GGA-PBEsol predicts that WMo2Ru5 in Fmm2 has a bulk modulus of 319 GPa.

GGA-PBEsol gives the (10-10) surface of Nb6C5N in P-31m (4.6 Å film) a density of states N(E) averaged over approximately E_F ± 0.2 eV of 0.927 states/eV per atom.